DFT results

NbN [Fm-3m], under a constant hydrostatic pressure of 8 GPa, in tension along [111], other stresses relaxed, stress and strain counted from the hydrostatic state
functional: DFT (r2SCAN)
remark: in r2SCAN the structure is unstable, or nearly so, even before it's strained
interatomic distance of the most elongated Nb-N neighbor pair at 37.5% strain in tension: 2.381 angstrom
interatomic distance of the most elongated Nb-N neighbor pair at 40% strain in tension: 2.403 angstrom
interatomic distance of the most elongated Nb-N neighbor pair at 42.5% strain in tension: 2.424 angstrom
interatomic distance of the most elongated Nb-N neighbor pair at 45% strain in tension: 2.446 angstrom
interatomic distance of the most elongated Nb-N neighbor pair at 47.5% strain in tension: 2.468 angstrom
interatomic distance of the most elongated Nb-N neighbor pair at 50% strain in tension: 2.490 angstrom